{"formula": "m-zirconium oxide", "case": "Ba-for-Zr substitution (Ba_Zr), total magnetization (μB): 1 for q = -1, 0 for q = -2", "xc": "HSE06", "remark": "one charge is never the lowest (negative U); the host also self-traps holes; such energies were too low in their lab check", "vertical optical emission energy, defect to valence band, charge -2 before capture [eV]": 0.25, "vertical optical ionization energy, hole to the valence band, initial charge state -1 [eV]": 3.10}
{"formula": "tetragonal BaTiO3", "sg": "P4mm", "case": "Li on Ba's site", "xc": "HSE06", "remark": "the perfect host is probably unstable at 0 K; not checked against measurements", "highest thermodynamically stable charge state [e]": 1, "minimum stable charge state [e]": -1}
{"formula": "H_i in amorphous SnO2", "case": "averaged across sites", "xc": "DD-PBE0", "remark": "a learned potential made the glass; not checked against measurements", "lowest single-hop barrier for proton transfer to another O, charge +1 [eV]": 0.61}
{"formula": "pristine (001) facet of C54-type TiSi2", "case": "S atom (bonded to 2 Si and Ti of the surface) of reacted SOCl2 (split into S (on Si and Ti), O (on Si and Ti) and 2 × Cl (on Ti)), adsorbate coverage of 0.64 per nm²", "xc": "r2SCAN ΔSCF on r2SCAN+rVV10 geometries", "remark": "not checked against measurements; the thin slab distorts; the surface is metastable, as it has a lower form; other products may be lower", "EB(S 2p3/2) + φ(adsorbate-free surface) − EB(S 2p3/2 of gaseous SOCl2, site bonded to O and 2 Cl) [eV]": -8.49, "initial-state part of the S 2p3/2 shift (relative to S bonded to O and 2 Cl in gaseous SOCl2, after adding the adsorbate-free surface's work function) [eV]": -4.93, "final-state (screening) part of the S 2p3/2 shift (relative to S bonded to O and 2 Cl in gaseous SOCl2, after adding the adsorbate-free surface's work function) [eV]": -3.56}